Calculated properties

1. cubic LaS(100) on a tetragonal WSi2(001) substrate: r²SCAN+rVV10 work of separation 1.93 J/m², shortest distance across 2.87 Å, contact potential -2.56 eV